Calculated properties

When the cleavage of CH₃OH* into CH₂OH* and H* on the (111) face of iridium predosed with 2.5 Me-amd per square nanometre (1.61 nm² cell, Me-amd: N,N'-dimethylacetamidinate) is calculated with harmonic transition-state theory on rev-vdW-DF2 (remark: this method missed its lab check on clean surfaces' barriers), the log10 of the forward rate constant in s⁻¹ at 200 °C is 4.6, the log10 of the forward rate constant in s⁻¹ at 300 °C is 5.9, the log10 of the forward rate constant in s⁻¹ at 400 °C is 6.8, the base-10 logarithm of the per-site reverse rate constant in s⁻¹ at 300 °C and unit coverages is 6.6 and the log10 of the reactive sticking coefficient at 300 °C, neglecting site blocking by the layer is -3.9.